Calculated properties

When the reaction SiH3Cl(g) → SiH3* + Cl* (dissociative adsorption; SiH3 goes to the Si rest atom and Cl to the Si adatom) at an adatom and the nearest rest atom (bare Si and bare Si) on clean Si(111)-2×2 with adatoms (1.54 nm² cell) is calculated with transition-state theory on HSE06-D3(BJ)//r2SCAN+rVV10 (remark: r2SCAN+rVV10 missed its lab check on barriers), the log10 of the rate constant of crossing the barrier in s⁻¹ (from the adsorbed state, 800 °C) is 10.7 and the log10 of the rate constant of crossing the barrier in s⁻¹ (from the adsorbed state, 1000 °C) is 10.8.
When the reaction SiCl4(g) → SiCl3* + Cl* (dissociative adsorption) at the two atoms of one dimer (bare Ge and bare Ge) on otherwise H-passivated Si(001)-2×1 surface (surface supercell of 2.36 nm²) is calculated with transition-state theory on rev-vdW-DF2//r2SCAN+rVV10 (remark: r2SCAN+rVV10 missed its lab check on barriers), the log10 of the rate constant of crossing the barrier in s⁻¹ (from the adsorbed state, 800 °C) is 9.5 and the log10 of the rate constant of crossing the barrier in s⁻¹ (from the adsorbed state, 1000 °C) is 9.9.